Calculations on Sc3In3SnSe8 [R-3m] (at 2 GPa) with PET-MAD-S 1.6 (machine-learned potential) yield a volume of 25.7 Å³ per atom. Calculations on RuPdPt6Ge4 [Pm] with DFT (PBEsol) yield a volume of 14.9 Å³ per atom. Calculations on SnSi4 [I-4m2] (+2% biaxial strain in the (001) plane) with GFN1-xTB (tight binding) yield a volume of 24.1 Å³ per atom. With evGW0@r²SCAN, we obtain for Be2HgZn2Te5 [I-4m2] a theoretical smallest direct gap of 2.239 eV. Calculations on ZrAs2O6F2 [P-3m1] (-1.2% uniaxial strain along [0001]) with r²SCAN+D3(BJ) (remark: doubtful: it relaxed to a cell whose proportions differ from the given one's by over 8%) yield an energy relative to the unstrained cell of 0.309 meV/atom and a uniaxial stress, positive in tension of -0.108 GPa. Calculations on Co4InNi [P-6m2] with DFT (PBEsol) yield an elastic constant C44 of 83.33 GPa, a Poisson's ratio (Hill average) of 0.307, a longitudinal speed of sound in a polycrystal of 5.538 km/s, a transverse speed of sound in a polycrystal of 2.922 km/s and an elastic Debye temperature of 422.5 K. With SevenNet-l3i5 (machine-learned potential), we obtain for Rh2Pd7 [Fmmm] a lowest optical phonon at the zone centre (negative if imaginary) of 96.80 cm⁻¹. Calculations on Cr2NiIr5 [I4/mmm] with PBEsol+DMFT yield a largest lasting moment of a d shell in the paramagnet of 1.373 μB, a largest instantaneous moment of a d shell of 2.425 μB and a mass enhancement of the quasiparticles of 1.937. With DFT (PBEsol), we obtain for chalcopyrite CuAlS2 [I-42d] (+2% biaxial strain in the (110) plane) an onset of strong absorption (10 per μm) of 2.846 eV, a reflectance at 589 nm of 25.01 %, a refractive index at 589 nm of 2.997, an extinction coefficient at 589 nm of 0.110, a refractive index at 193 nm of 2.972 and an extinction coefficient at 193 nm of 1.926. Experimentally, unstrained CuAlS2 (chalcopyrite, I-42d) has a refractive index of 2.4. Calculations on CaNi3O4 [Pm-3n] with SCAN yield a density of states within about 0.4 eV of the Fermi level of 0.249 states/eV per atom. With r2SCAN meta-GGA, we obtain for HfNi2Si2 [I4/mmm] a volume of 13.3 Å³ per atom. Calculations on SiHBr3 [P6_3] with DFT-LDA yield a volume of 26.1 Å³ per atom. With HSE06 hybrid DFT, we obtain for Cs2TeAt6 [I4/mmm] a theoretical band gap of 1.48 eV. With r²SCAN-L, we obtain for Bi5As4Se [Immm] (on the lattice of Bi5As4Te) a density of states within about 0.2 eV of the Fermi level of 0.409 states/eV per atom. With PET-OMat-S (machine-learned potential), we obtain for La4ScGa3O12 [P-1] a volume of 12.6 Å³ per atom. Calculations on C10H6N4O4 [Fmmm] (at 1 GPa) with r²SCAN+D3(BJ)-ATM yield a theoretical band gap of 2.09 eV.